According to HSE06 hybrid DFT, the neutral P vacancy (V$_{\mathrm{P}}$) (site 4 of 7) in ordered In$_{0.375}$Ga$_{0.625}$P$_{0.875}$As$_{0.125}$ (space group Cm) (periodic cell with 32 atoms) has a theoretical largest energy gap near the Fermi level of 0.596 eV and a theoretical HOMO-LUMO energy gap ΔE$_{HL}$ of 0.000 eV.